Computed values

At the SG4 level, MgRuGa (Pmmm) shows a formation energy of -0.16 eV atom⁻¹. At the HSE06 level, CoNiGe₂Si₂ (R3̄m) shows a formation energy of -0.22 eV atom⁻¹. According to SCAN+rVV10, CuSnSb (P3m1) (remark: doubtful: it includes the strain energy of another functional's geometry) has a formation energy of 0.07 eV atom⁻¹. At the HSE06 level, GaAlPSb (Pmm2) (remark: doubtful: it includes the strain energy of another functional's geometry) shows a formation energy of -0.36 eV atom⁻¹. According to r²SCAN, PtAg₂In (I4̄m2) has a formation energy of -0.22 eV atom⁻¹. At the rev-vdW-DF2 level, BaSrBiInS5 (Cmc21) (remark: doubtful: it includes the strain energy of another functional's geometry) shows a formation energy of -1.40 eV atom⁻¹. According to GGA-PBEsol, Ra₂Cu₄AsP₃ (Amm2) has a formation energy of -0.49 eV atom⁻¹. According to r²SCAN, Sr₄PbSe₅ (I4/m) has a formation energy of -2.04 eV atom⁻¹. At the BEEF-vdW level, Y₃Lu₃WO₁₂ (R3) shows a formation energy of -3.40 eV atom⁻¹. At the r²SCAN level, Ga2Y3N5 (R3m) shows a formation energy of -1.07 eV atom⁻¹. According to GGA-PBEsol, Zr₆PdSi₂ (P6̄2m) has a formation energy of -0.64 eV atom⁻¹. According to PET-MAD-S 1.6 (machine-learned potential), Li2Hg2TeSe (C2/m) has a formation energy of -0.70 eV atom⁻¹.